| formula | symmetry | system | functional | density of states within about 0.4 eV of the Fermi level [states/eV per atom] |
|---|---|---|---|---|
| CoNi2Si6 | P-3m1 | neutral Si-on-Co antisite, 36-atom cell | PBE | 0.301 |
| ordered Ta0.5Nb0.5N | #8 | V(Ta)⁰ (site 1 of 2), 24-atom supercell | PBE | 0.231 |
| TaZrSe4 | C2/c | Al substituting for Zr, 16.7% Al | rev-vdW-DF2 | 0.373 |
| iridium oxide (IrO2) | #136 | V(O)⁰, 24-atom supercell | PBE | 0.503 |